DFT results

According to DFT (LDA), the (110) surface of zinc-blende tin carbide (7.2 Å slab, dangling bonds saturated with H) has an ionisation energy of 4.73 eV. According to HSE06@PBE, the (11-20) surface of ordered Ga0.5Al0.5P0.5Sb0.5 in R3m (4.1 Å slab) has an ionisation energy of 5.73 eV. According to HSE06+D3(BJ), the (10-10) surface of ordered Mg0.5Zn0.5O in R-3m (4.3 Å slab) has an ionisation energy of 4.96 eV. At the HSE06@PBE level, the (100) surface of ordered InSe0.5S0.5 in Pmn2_1 (6.1 Å slab) shows an ionisation energy of 5.90 eV.